Ga₉Ge₂Hf₃ (space group P4/mmm) / PBE / calculated E_gap: 0.0 eV
CrIn₃Te₅ (space group P3m1) / r2SCAN+rVV10 (remark: the magnetic order is undecided) / largest atomic magnetic moment: 3.31 μB / magnetisation μ0M: 0.12 T / E(lowest non-FM order) − E(FM): 0.0 meV per magnetic atom
Ag₄O₄S (space group F-43m) / r2SCAN+D4 / calculated Eg^dir: 2.26 eV
HgSe₄TiTl₂ (space group I-42m) / r2SCAN+rVV10 / ΔEf: -0.7 eV atom⁻¹
GeV4S8 (space group F-43m) / r2SCAN (remark: the magnetic order is undecided) / largest atomic magnetic moment: 1.38 μB / magnetisation μ0M: 0.00 T [measured: ordered moment = 0.5 μB (for V, neutron diffraction)]
Gd₃O₈Rb₃Tl₂ (space group R3m) / PBE / calculated E_gap: 0.6 eV
AgLa₂MnO₆ (space group P2₁/c) / PBE / mass density: 6.72 g/cm3 / energy above the lowest-energy combination of other phases: 83 meV atom⁻¹ / cohesive energy: 5.62 eV atom⁻¹
LiMoO₆V (space group Cm) / r2SCAN / ΔEf: -2.3 eV atom⁻¹
BeMn₂SiTi₂ (space group C2/m) / r2SCAN / largest atomic magnetic moment: 2.50 μB / magnetisation μ0M: 0.40 T / magnitude of the spin polarization at the Fermi level: 26 %
ClLu₃O₄ (space group Cmcm) / HSE06 / calculated Eg^dir: 5.18 eV
Ac₂S₅Zr (space group Pbam) / HSE06 / calculated E_gap: 1.1 eV
LaNaO₆Ti₂ (space group Pmma) / PBE / mass density: 4.96 g/cm3 / energy above the lowest-energy combination of other phases: 3 meV atom⁻¹ / cohesive energy: 6.49 eV atom⁻¹